rev-vdW-DF2 predicts that 1T-NbS₂ (+2% strain along the [112̄0] axis, no transverse cell relaxation) has a DOS within ~0.2 eV of E_F of 0.613 states/eV per atom, a mean Fermi speed of 4.381 10⁵ m/s, an E_strain of 3.423 meV/atom and a uniaxial tensile stress (negative in compression) of 3.036 GPa. LDA predicts that Ba₂AuAg₃Ge₄ (P4̄m2, No. 115) (pressure: 3 GPa) has a DOS within ~0.2 eV of E_F of 0.466 states/eV per atom. GGA-PBEsol gives Hg₂CdTe₃ (I4/mmm, No. 139) a DOS within ~0.2 eV of E_F of 0.508 states/eV per atom. HSE06 gives NbPt₂Se₃Te₃ (Cm, No. 8) (pressure: 4 GPa) (remark: doubtful: the average over energy may be far from the value at the Fermi level itself, and can even change the other way) a DOS within ~0.2 eV of E_F of 0.379 states/eV per atom. LDA predicts that NiAgPd₃Al (P6̄m2, No. 187) (remark: doubtful) has a DOS within ~0.2 eV of E_F of 0.477 states/eV per atom. vdW-DF3-opt1 predicts that Ir₃Si₂ (P3̄m1, No. 164) ((0001)-plane biaxial strain: +1%) has a DOS within ~0.2 eV of E_F of 0.207 states/eV per atom, an E_strain of 2.703 meV/atom and an average in-plane stress (tensile positive) of 3.183 GPa. r²SCAN+rVV10 gives LaLuP₂ (R3̄m, No. 166) a DOS within ~0.2 eV of E_F of 0.074 states/eV per atom. GGA-PBEsol gives InAl₃N₂Sb₂ (Cmm2, No. 35) a DOS within ~0.2 eV of E_F of 0.277 states/eV per atom. r²SCAN predicts that Mo2RhNi (P4/mmm) has a DOS within ~0.2 eV of E_F of 0.846 states/eV per atom, a mean Fermi speed of 4.046 10⁵ m/s, a Hill-averaged shear modulus G_H of 128.8 GPa, a Young's modulus E in the Hill approximation of 333.5 GPa, an elastic stiffness coefficient c11 of 516.4 GPa and an elastic stiffness coefficient c12 of 104.2 GPa. MVS gives MoNi₇ (P6̄m2, No. 187) (+1% equibiaxial strain in (0001), other strain components zero) a DOS within ~0.2 eV of E_F of 1.102 states/eV per atom. GGA-PBEsol gives TiNb₆Au (Amm2, No. 38) a DOS within ~0.2 eV of E_F of 0.879 states/eV per atom. HSE06 predicts that CuAlOSe (P4/nmm, No. 129) has a DOS within ~0.2 eV of E_F of 0.108 states/eV per atom. LDA predicts that Ga₄NP₂Sb (Pm, No. 6) has a DOS within ~0.2 eV of E_F of 0.156 states/eV per atom. LDA predicts that Fe₂Ga₃ (P3̄m1, No. 164) has a DOS within ~0.2 eV of E_F of 0.889 states/eV per atom, a spin polarization near the Fermi level of -58.75 %, a Hill-averaged shear modulus G_H of 63.32 GPa, a Young's modulus E in the Hill approximation of 163.5 GPa, an elastic stiffness coefficient c11 of 214.1 GPa and an elastic stiffness coefficient c12 of 113.8 GPa. MS1 predicts that Sr4Ni3P (Pmm2) has a DOS within ~0.2 eV of E_F of 0.528 states/eV per atom. HSE06 predicts that Y₂TaP₃O (Immm, No. 71) has a DOS within ~0.2 eV of E_F of 0.043 states/eV per atom, a Hill-averaged shear modulus G_H of 57.82 GPa, a Young's modulus E in the Hill approximation of 149.6 GPa, a Hill-averaged Poisson ratio of 0.293, a longitudinal acoustic velocity (polycrystalline average) of 5.921 km/s and a v_t (polycrystal) of 3.202 km/s. r²SCAN-L predicts that Cr₄Mo₃ (C2/m, No. 12) has a DOS within ~0.2 eV of E_F of 0.755 states/eV per atom. r²SCAN+rVV10 predicts that TaNb₆ (I4/mmm, No. 139) ((001)-plane biaxial strain: +0.8%) has a DOS within ~0.2 eV of E_F of 1.484 states/eV per atom. HSE06 gives Mg₄Pt₃Zn (P4/mmm, No. 123) a DOS within ~0.2 eV of E_F of 0.193 states/eV per atom. AM05 predicts that Ni₃Fe (Pmmn, No. 59) has a DOS within ~0.2 eV of E_F of 0.891 states/eV per atom, a spin polarization near the Fermi level of -60.38 % and a maximum local spin moment of 2.703 μ_B. Measurements on Ni3Fe (Cu3Au type, Pm-3m) find an ordered moment of 2.99 μB (for Fe, ordered state). WC gives IrNiCuAl (Pmmm, No. 47) a DOS within ~0.2 eV of E_F of 0.799 states/eV per atom and a mean Fermi speed of 3.109 10⁵ m/s. HSE06 predicts that Bi (I4/mmm, No. 139) has a DOS within ~0.2 eV of E_F of 0.559 states/eV per atom and a mean Fermi speed of 15.89 10⁵ m/s. TM predicts that Nb₂Se₃ (P2₁/m, No. 11) ((100)-plane biaxial strain: +1.2%) has a DOS within ~0.2 eV of E_F of 0.516 states/eV per atom. HSE06 predicts that V₅CoSi₂ (P4̄m2, No. 115) has a DOS within ~0.2 eV of E_F of 0.504 states/eV per atom. AM05 predicts that LaAu2Li2 (I4/mmm) (+0.8% biaxial strain in the (001) plane) has a DOS within ~0.2 eV of E_F of 0.466 states/eV per atom, an E_strain of 0.749 meV/atom and an average in-plane stress (tensile positive) of 0.757 GPa. GGA-PBEsol predicts that La₂Pd₅PtSi (Cm, No. 8) (fixed Y₂Pd₅PtSi cell) has a DOS within ~0.2 eV of E_F of 0.362 states/eV per atom. GGA-PBEsol gives RhIrNi2Al4 (Pmm2) a DOS within ~0.2 eV of E_F of 0.401 states/eV per atom. HSE06 predicts that B2 CdO has a DOS within ~0.2 eV of E_F of 0.175 states/eV per atom and a mean Fermi speed of 1.414 10⁵ m/s. GGA-PBEsol gives TaSbRh6 (P4/mmm) (-1.2% uniaxial strain along [110]) a DOS within ~0.2 eV of E_F of 0.602 states/eV per atom, an E_strain of 2.580 meV/atom and a uniaxial tensile stress (negative in compression) of -4.855 GPa. PBEsol+SOC predicts that Rb₃OsSe₄ (I4/mmm, No. 139) has a DOS within ~0.2 eV of E_F of 0.673 states/eV per atom, a maximum local spin moment of 0.490 μ_B and a maximum magnitude of the site-projected orbital moment of 0.013 μ_B. optB86b-vdW gives Ta₄IrCu₃ (Pmmm, No. 47) a DOS within ~0.2 eV of E_F of 0.756 states/eV per atom. vdW-DF-C09 gives IrO2 (P42/mnm) (+3.38% shear strain between [100] and [001]) a DOS within ~0.2 eV of E_F of 0.473 states/eV per atom, an E_strain of 4.124 meV/atom and a tangential stress of 3.655 GPa.